DFT results

When cubic ScAlRu2 [Fm-3m, #225] is calculated with RPA@r2SCAN, the mixing energy relative to ScRu and AlRu in the Pm-3m structure is 51.26 meV per atom.